First-principles data

formation of SiH₂ISiF₂I from SiH₂I₂ and SiF₂ via gas-phase insertion; ωB97M-V//ωB97X-D3(BJ) (remark: this method missed its lab check on activation energies); activation enthalpy at 298 K (from separated reactants, singlet path) 62.1 kJ/mol
the gas-phase oxidative addition MoBr4 + H2O → MoH(OH)Br4; ωB97M-V//ωB97X-D3(BJ) (remark: this method missed its lab check on activation energies); activation enthalpy at 298 K (from separated reactants, triplet path) 272.8 kJ/mol
vapor-phase conversion of SiH₃I and BH₃ into SiH₄ and BH₂I by exchange of ligands; PW6B95-D3(BJ)//ωB97X-D3(BJ) (remark: not checked against measurements); activation enthalpy at 298 K (from separated reactants, singlet path) 27.2 kJ/mol
vapor-phase conversion of MoH₃Cl and SiH₄ into MoH₄ and SiH₃Cl by exchange of ligands; PBE0-D3(BJ)//ωB97X-D3(BJ) (remark: not checked against measurements; the saddle lies below the separated products); activation enthalpy at 298 K (from separated reactants, triplet path) 52.6 kJ/mol
gas-phase protolysis Pt(CH3)Cp(OH)2 + H2O → PtCp(OH)3 + CH4; r²SCAN-D4//ωB97X-D3(BJ) (remark: the same calculation in ωB97M-V missed its lab check on activation energies); activation enthalpy at 298 K (from separated reactants, singlet path) 162.6 kJ/mol
gas-phase protolysis Sc(MeCp)3 + HCOOH → Sc(HCOO)(MeCp)2 + MeCpH, MeCpH: 1-methylcyclopentadiene; PW6B95-D3(BJ)//ωB97X-D3(BJ) (remark: the same calculation in ωB97M-V missed its lab check on activation energies); activation enthalpy at 298 K (from separated reactants, singlet path) -37.6 kJ/mol
gas-phase abstraction pathway from Ti(CH₃)Cl₃ + SiH₃ to Ti(CH₃)Cl₂ + SiH₃Cl; CCSD(T)//ωB97X-D3(BJ) (remark: the same calculation in ωB97M-V missed its lab check on activation energies; its basis overbinds saddles with such heavy atoms, so the barrier is probably too low); activation enthalpy at 298 K (from separated reactants, doublet path) -1.5 kJ/mol
homogeneous gas-phase protolytic reaction between Rh(NH₂)₂F₄ and NH₃ producing Rh(NH₂)₃F₃ and HF; ωB97M-V//ωB97X-D3(BJ) (remark: this method missed its lab check on activation energies); activation enthalpy at 298 K (from separated reactants, quartet path) 23.7 kJ/mol
the gas-phase ligand exchange MoOCl3 + SiH2Cl2 → MoH(O)Cl2 + SiHCl3; ωB97M-V//ωB97X-D3(BJ) (remark: not checked against measurements); activation enthalpy at 298 K (from separated reactants, doublet path) 46.1 kJ/mol
gas-phase protolysis Pt(MeCp)(CH3)F2 + HF → Pt(MeCp)F3 + CH4; PW6B95-D3(BJ)//ωB97X-D3(BJ) (remark: the same calculation in ωB97M-V missed its lab check on activation energies); activation enthalpy at 298 K (from separated reactants, singlet path) 156.1 kJ/mol
gas-phase ligand exchange Ni(CH2CHCH2)Cp + SiH2I2 → NiCpI + SiH2ICH2CHCH2; ωB97M-V//ωB97X-D3(BJ) (remark: not checked against measurements); activation enthalpy at 298 K (from separated reactants, triplet path) 78.7 kJ/mol
the gas-phase protolysis Ga(CH3)3 + CH3SH → Ga(CH3S)(CH3)2 + CH4; PBE0-D3(BJ)//ωB97X-D3(BJ) (remark: the same calculation in ωB97M-V missed its lab check on activation energies); activation enthalpy at 298 K (from separated reactants, singlet path) 24.4 kJ/mol
gas-phase oxidative addition Ir(EtCp)(CO) + CH4 → IrH(EtCp)(CH3)(CO); PW6B95-D3(BJ)//ωB97X-D3(BJ) (remark: the same calculation in ωB97M-V missed its lab check on activation energies; strong spin-orbit coupling is left out); activation enthalpy at 298 K (from separated reactants, triplet path) 145.9 kJ/mol
homogeneous gas-phase protolytic reaction between Hf(CH₃O)₄ and HI producing Hf(CH₃O)₃I and CH₃OH; PW6B95-D3(BJ)//ωB97X-D3(BJ) (remark: the same calculation in ωB97M-V missed its lab check on activation energies); activation enthalpy at 298 K (from separated reactants, singlet path) -13.3 kJ/mol
homogeneous gas-phase protolytic reaction between BBr₂NH₂ and NH₃ producing BBr(NH₂)₂ and HBr; PBE0-D3(BJ)//ωB97X-D3(BJ) (remark: the same calculation in ωB97M-V missed its lab check on activation energies); activation enthalpy at 298 K (from separated reactants, singlet path) 2.5 kJ/mol
vapor-phase conversion of SnH₂(CH₃)₂ and BH₃ into SnH₃(CH₃) and BH₂CH₃ by exchange of ligands; ωB97M-V//ωB97X-D3(BJ) (remark: not checked against measurements); activation enthalpy at 298 K (from separated reactants, singlet path) 27.2 kJ/mol
homogeneous gas-phase protolytic reaction between SiHI(CH₃)₂ and HI producing SiHI₂CH₃ and CH₄; PBE0-D3(BJ)//ωB97X-D3(BJ) (remark: the same calculation in ωB97M-V missed its lab check on activation energies); activation enthalpy at 298 K (from separated reactants, singlet path) 134.0 kJ/mol
the gas-phase oxidative addition Rh(C2H4)(acac) + CH4 → RhH(C2H4)(acac)(CH3), acac: acetylacetonate; ωB97M-V//ωB97X-D3(BJ) (remark: this method missed its lab check on activation energies; the saddle lies below the product); activation enthalpy at 298 K (from separated reactants, singlet path) -7.1 kJ/mol
vapor-phase conversion of HfI₄ and SiH₂Cl₂ into HfHI₃ and SiHCl₂I by exchange of ligands; ωB97M-V//ωB97X-D3(BJ) (remark: not checked against measurements; the saddle lies below the separated products); activation enthalpy at 298 K (from separated reactants, singlet path) 98.9 kJ/mol
vapor-phase conversion of CuI and SiCl₄ into CuCl and SiCl₃I by exchange of ligands; ωB97M-V//ωB97X-D3(BJ) (remark: not checked against measurements; the saddle lies below the separated products); activation enthalpy at 298 K (from separated reactants, singlet path) 58.5 kJ/mol
the gas-phase protolysis Sn(CH3)4 + HCl → Sn(CH3)3Cl + CH4; ωB97M-V//ωB97X-D3(BJ) (remark: this method missed its lab check on activation energies); activation enthalpy at 298 K (from separated reactants, singlet path) 84.9 kJ/mol
homogeneous gas-phase protolytic reaction between TaI₅ and CH₃CH₂OH producing Ta(CH₃CH₂O)I₄ and HI; PW6B95-D3(BJ)//ωB97X-D3(BJ) (remark: the same calculation in ωB97M-V missed its lab check on activation energies); activation enthalpy at 298 K (from separated reactants, singlet path) -7.3 kJ/mol
the gas-phase protolysis Pt(CH3O)(CH3)2Cp + CH3OH → Pt(CH3O)2(CH3)Cp + CH4; ωB97M-V//ωB97X-D3(BJ) (remark: this method missed its lab check on activation energies; part of the path wasn't followed, so the barrier may be higher); activation enthalpy at 298 K (from separated reactants, singlet path) 161.3 kJ/mol
gas-phase protolytic ligand exchange between RhCl₃ and CH₃C(O)OH forming Rh(CH₃C(O)O)Cl₂ and HCl; r²SCAN-D4//ωB97X-D3(BJ) (remark: the same calculation in ωB97M-V missed its lab check on activation energies; a ground state's spin is unsure); activation enthalpy at 298 K (from separated reactants, triplet path) -57.1 kJ/mol